First-principles data

Formula, Space group, Functional, Enthalpy of formation [eV atom⁻¹]
Ca2CuIn, P21/m, r²SCAN, -0.34